DFT results

MgGa2PbAs4 (space group I-42m) by r²SCAN+rVV10 → incompressibility 60 GPa